Formula  Space group  Case  Theory  Result
SrCa₂V₂O₈ (strontium calcium vanadium oxide)  No. 148  (0001) face, outermost layer Ca, subsurface 3 O, from the bulk band edges  HSE06  EA 0.69 eV
layered perovskite MgRb₂F₄  -  (116) face, outermost layer RbF, subsurface half a layer of F and Mg  r²SCAN  γ_surf 0.45 J/m^2
intermetallic Ca₅Ga₃  No. 140  (101) face, outermost layer Ca, subsurface Ga, Ca, Ga, Ca and Ca and, on the other side, outermost layer Ga, subsurface Ca and Ca  r²SCAN  avg. surface energy γ_s 0.78 J/m^2; mean surface stress (f_xx + f_yy)/2 (tension positive) 0.0 N/m
Rh₆SrSiAs₃  No. 187  (0001) face, outermost layer SrRh₃Si, subsurface Rh₃As₃ and, on the other side, outermost layer Rh₃As₃, subsurface SrRh₃Si  r²SCAN  avg. surface energy γ_s 1.63 J/m^2; mean surface stress (f_xx + f_yy)/2 (tension positive) 2.0 N/m
Laves phase U2Fe3Ge  P63/mmc  (10-11) surface, ending in half a plane of Ge over UFe  r²SCAN  γ_surf 1.75 J/m^2
intermetallic CaNiIn₄  No. 63  (010) face, outermost layer half a layer of In, subsurface In  r²SCAN  directionally averaged tensile surface stress 0.7 N/m
zinc-blende GaSb  No. 216  gallium vacancy adjacent to antimony-site tellurium  HSE06  acceptor level (-1/0) above E_v 0.05 eV; acceptor level (-1/0) below E_c 0.70 eV; double acceptor level (-2/-1) above E_v 0.25 eV; double acceptor level (-2/-1) below E_c 0.50 eV
Sc₅Ge₃ (scandium germanide)  No. 193  (10-10) face, outermost layer Sc, subsurface Sc and Ge  r²SCAN  workfunction 3.08 eV
monoclinic Ga₂O₃  -  gallium-site germanium adjacent to oxygen-site carbon  r²SCAN  binding energy of the complex (isolated defects minus complex) for C_O⁰ + Ge_Ga⁺¹ → (C_O-Ge_Ga)⁺¹ 0.52 eV; binding energy of the complex (isolated defects minus complex) for C_O⁻¹ + Ge_Ga⁺¹ → (C_O-Ge_Ga)⁰ 1.15 eV; binding energy of the complex (isolated defects minus complex) for C_O⁻² + Ge_Ga⁺¹ → (C_O-Ge_Ga)⁻¹ 1.71 eV
monoclinic HfO2  P21/c  Al on Hf's site next to Sn on Hf's site  HSE06  binding energy of the complex (isolated defects minus complex) for Fermi energy at mid-gap 0.09 eV; binding energy of the complex (isolated defects minus complex) for Fermi energy at the conduction band edge 0.23 eV; binding energy of the complex (isolated defects minus complex) for neutral defects 0.07 eV
Cu₂BS₃  No. 9  (010) face, outermost layer BS₂, subsurface Cu  r²SCAN  γ_surf 0.44 J/m^2
HgCu₂SiSe₃S  No. 8  silicon-site aluminum  r²SCAN with HSE06 band edges  acceptor level (-1/0) above E_v 0.05 eV; acceptor level (-1/0) below E_c 1.03 eV